Computed values

Compound, Symmetry, System, Functional, Result
Ti4S2Se3Te3, P3m1, -, PBE+D3(BJ), min. optical phonon freq. at Γ (imag. as negative) 12.31 1/cm
Ru2RhNiAl4, R-3m, uniaxially strained by -1% along [0001], PBEsol, computed bandgap 0.00 eV